DFT results

Compound & Symmetry & System & Method & Remark & Magnetic moment per atom [μB per atom] \\
\hline
MgCrO$_{3}$ & #148 & - & r2SCAN-L & - & 0.40 \\
MnNiS2O8 & P-3m1 & - & DFT-PBEsol & - & 0.58 \\
MnGe$_{2}$ (101) surface & #140 & 13.2 Å slab & optB86b-vdW & - & 0.66 \\
MgVO$_{3}$ & #63 & - & r2SCAN-L & - & 0.20 \\
ferric arsenate (100) surface & #31 & 5.8 Å slab & DFT-HSE06 & not the ground state & 0.83 \\
Ni$_{4}$Au$_{2}$CuAg$_{2}$ & #12 & - & DFT-PBEsol & - & 0.11 \\
Co$_{4}$PdNi (11-20) surface & #187 & 6.3 Å slab & WC & - & 1.37 \\
CrFe$_{2}$Pd$_{8}$ (001) surface & #12 & 11.6 Å slab & rMS-RPBEl & not the ground state & 1.09 \\
Mg$_{2}$FeGa$_{3}$ (10-10) surface & #194 & 9.0 Å slab & DFT-PBEsol & - & 0.20 \\
UAu2Al2 & Cmme & (110) surface, 8.5 Å film & rVV10 & not the ground state & 0.59 \\
Ba$_{3}$CaSr$_{2}$Fe$_{2}$O$_{12}$ & #81 & - & DFT-PBEsol & doubtful & 0.40 \\
VMnCo2 & Fm-3m & - & DFT-PBEsol & - & 1.42 \\
Pd$_{2}$NiAu & #123 & - & r2SCAN+rVV10 & - & 0.39 \\
V$_{3}$Se$_{4}$ (110) surface & #12 & 6.4 Å slab & DFT-PBEsol & not the ground state & 0.39 \\
MnCrIr$_{6}$ & #187 & - & PBEsol+SOC & - & 0.31 \\
Fe$_{3}$NiGa$_{12}$ & #38 & - & DFT (LDA) & - & 0.00 \\
PdNi4 & C2/m & - & PBEsol+SOC & - & 0.57 \\
V$_{3}$CoNi$_{2}$Si$_{3}$ (11-20) surface & #156 & 3.7 Å slab & DFT-r2SCAN & doubtful & 0.24 \\
TiRh$_{2}$Al$_{3}$ & - & film, in (110) orientation,, about 8 Å thick, orientation given in the ordered crystal's axes, with ruthenium in place of the outermost aluminum & DFT-PBEsol & doubtful & 0.12 \\
CoVO$_{4}$ (001) surface & #12 & 5.9 Å slab & HISS & - & 0.33 \\
neptunium monoxide & #225 & - & DFT-HSE06 & - & 1.70 \\
Y$_{2}$CoAg (110) surface & #123 & 4.7 Å slab & LDA+SOC & - & 0.06 \\
FePtCu$_{2}$ (100) surface & #119 & 3.7 Å slab & r2SCAN+rVV10 & - & 0.95 \\
cobalt & - & film, in (0001) orientation,, thickness ≈ 15 Å, Ni substituted for the outermost Co & DFT-HSE06 & - & 1.83 \\
Co$_{2}$NiCu$_{2}$ & #166 & - & DFT-PBEsol & - & 0.78 \\
CuAsF$_{5}$ & #15 & isolated sheet, 2L & HLE16 & not the ground state & 0.00 \\
FeZn$_{2}$ (110) surface & #63 & 10.2 Å slab & DFT-PBEsol & - & 0.73 \\
Hf$_{5}$VRu$_{4}$ (110) surface & #123 & 6.8 Å slab & DFT-r2SCAN & - & 0.32 \\
Ru$_{4}$Co$_{3}$Au$_{2}$ & #42 & - & DFT (LDA) & not the ground state & 0.22 \\
CoCu$_{2}$ & #139 & - & DFT-r2SCAN & - & 0.58 \\
NpIr$_{2}$Si$_{2}$ (100) surface & #129 & 8.2 Å slab & DFT (LDA) & not the ground state & 0.74 \\
Pt$_{2}$NiZn (100) surface & #139 & 3.9 Å slab & TM & - & 0.28 \\